First-principles data

Task: estimate the DFT-HSE06 result for interstitial H (charge 0; as H on metal; nearest metals Ga at 2.1 Å, Ga at 2.2 Å, Ga at 2.9 Å, Ga at 2.9 Å and In at 3.1 Å) in amorphous In-Ga mixed oxide with a molar In-to-Ga ratio of 1:5 (remark: not checked against measurements; a learned potential made the glass; the structure isn't a minimum in HSE06).
Answer: negative-U indicator E(q) − [E(q+1) + E(q−1)]/2, positive if this form is never stable, counting only the hydride at -1 2.09 eV